| Crystal | Symmetry | Method | Result | expt. |
|---|---|---|---|---|
| Al₁₆Ni₇Zr₆ | Fm3̄m | r²SCAN | cell volume per atom 15.0 Å^3/atom | - |
| Cr₂MgMn₂Se₆ | R3̄ | r²SCAN | highest magnetic moment on any atom 4.34 μ_B; μ0M 0.83 T; ferromagnetic stabilization energy relative to the lowest competing magnetic order 10 meV per magnetic atom | - |
| BiBr₄O₄Y₃ | P4mm | r2SCAN+rVV10 | cell volume per atom 20.3 Å^3/atom | - |
| CrS₃Sc | R3c | r²SCAN | ΔEf -1.55 eV atom⁻¹ | - |
| Ag₂HgSe₄Sn | Pc | r2SCAN+rVV10 | average sound velocity vm 1.47 km/s; fastest elastic wave speed in any crystal direction 3.43 km/s; min. single-crystal sound speed (all directions) 1.16 km/s; acoustic impedance Z (polycrystal) 20.0 MRayl; Cahill–Watson–Pohl κL,min at T = 300 K 0.34 W/mK | - |
| Al₂GeMgO₆ | P1̄ | r²SCAN | ΔEf -2.78 eV atom⁻¹ | - |
| F₇MnPa | Imma | r2SCAN+U | magnetization M 0.00 μB/atom | - |
| B₂IrRuY | F222 | PBE | bulk modulus B 189 GPa | - |
| monoclinic Cu2SiS3 | Cc | PBE | cell volume per atom 17.9 Å^3/atom | - |
| GeLi₂O₃ | C2/m | r²SCAN | theoretical electronic band gap 5.29 eV | GeLi2O3 (phase not stated): optical gap 6.0 eV (approximate value, photoluminescence) |
| Cl₆ScW | Fm3̄m | r2SCAN+rVV10 | μ0M 0.00 T | - |
| B₆O₂₃Si₇ | Ima2 | HSE06 | theoretical electronic band gap 7.79 eV | - |